DFT results

Crystal & Symmetry & Case & Method & Result \\
\hline
Pb2ReO5 & C2/m, monoclinic & - & PBEsol & crystal density 8.97 g/cm³ \\
Fe3Al3O8 & R-3m, rhombohedral & - & PBE & volume per atom 10 Å³ per atom \\
YIn3Cl6 & P21 & gap: G0W0, wavelength: 589, thickness: 500 & r2SCAN+rVV10 with independent particles and G0W0's gap & polarization anisotropy of the absorption onset 0.23 eV; α(589 nm) 0.00 per μm; high-frequency dielectric constant ε∞ in the independent-particle approximation 3.85; reciprocal dispersive power 22.7 \\
K2BaAg2(CN)4 & I-4m2, tetragonal & - & r²SCAN & volume per atom 23 Å³ per atom \\